Formula & Symmetry & Functional & Calculated band gap [eV] \\
\hline
Sc$_4$AsN$_3$ & Pm$\bar{3}$m & r2SCAN-L & 0.0 \\
RbCu$_3$O$_2$ & P$\bar{3}$m1 & PBE0-1/3 & 4.2 \\